Simulation summary

When the reaction Si-O + H2 → Si-H + H-O of one molecule with one Si-O bond in carbon-doped oxide (SiCOH) with two CH3 for every three Si (amorphous Si<sub>27</sub>C<sub>18</sub>O<sub>45</sub>H<sub>54</sub> model) (one representative site, d(Si–O) = 1.61 Å, ∠Si–O–Si = 145°, attacked Si bound to 4 O, leaving O to 2 Si) is calculated with r2SCAN+rVV10 (remark: the glass is a bond-switching model), the calculated band gap E<sub>g</sub> at Γ of the pristine host (no molecule present) is 6.12 eV, the calculated HOMO–LUMO gap of the reactant-complex cell at Γ is 6.18 eV, the calculated zone-center band gap of the transition-state supercell is 5.58 eV and the calculated Γ-point electronic gap of the cell in the reaction's final state is 6.15 eV.